Simulation summary

Q: What does DFT-r2SCAN give for Be on Si's site next to Ge on Si's site in 4H-SiC in P63mc (4H polytype, charge -2, on the Si site with 4 C at 1.89 to 1.90 Å) (remark: such values missed their lab check)?
A: The initial-state C 1s binding-energy shift from the perfect crystal (one atom 1.1 Å from the defect's centre) is -1.58 eV, the initial-state C 1s binding-energy shift from the perfect crystal (mean over 2 atoms 2.4 Å from the defect's centre) is -1.71 eV, the initial-state C 1s binding-energy shift from the perfect crystal (mean over 2 atoms 2.5 Å from the defect's centre) is -0.65 eV, the initial-state Si 2p binding-energy shift from the perfect crystal (mean over 2 atoms 2.6 Å from the defect's centre) is -0.99 eV, the initial-state Si 2p binding-energy shift from the perfect crystal (mean over 2 atoms 2.7 Å from the defect's centre) is -0.99 eV and the initial-state C 1s binding-energy shift from the perfect crystal (one atom 3.3 Å from the defect's centre) is -1.74 eV.